Computed values

With scalar-relativistic LDA, we obtain for a free pair of neutral hydrogen and cesium atoms (lowest electronic state found, head-on collision, by centre-of-mass energy) (remark: not checked against measurements) a distance of closest approach r0 at E = 1000 eV of 0.2138 Å and a distance of closest approach r0 at E = 3000 eV of 0.1138 Å.

Calculations on a free pair of neutral antimony and mercury atoms (lowest electronic state found, head-on collision, by centre-of-mass energy) with scalar-relativistic r²SCAN (remark: not checked against measurements) yield a distance of closest approach r0 at E = 1000 eV of 0.772 Å and a distance of closest approach r0 at E = 3000 eV of 0.568 Å.

Calculations on a free pair of neutral titanium and krypton atoms (lowest electronic state found, head-on collision, by centre-of-mass energy) with scalar-relativistic LDA (remark: not checked against measurements) yield a distance of closest approach r0 at E = 1 eV of 2.129 Å, a distance of closest approach r0 at E = 3 eV of 1.910 Å, a distance of closest approach r0 at E = 10 eV of 1.634 Å, a distance of closest approach r0 at E = 30 eV of 1.360 Å, a distance of closest approach r0 at E = 100 eV of 1.057 Å and a distance of closest approach r0 at E = 300 eV of 0.804 Å.

With scalar-relativistic PBE0, we obtain for a free pair of neutral rhenium and mercury atoms (lowest electronic state found, head-on collision, by centre-of-mass energy) (remark: not checked against measurements) a distance of closest approach r0 at E = 300 eV of 1.023 Å, a distance of closest approach r0 at E = 1000 eV of 0.781 Å and a distance of closest approach r0 at E = 3000 eV of 0.590 Å.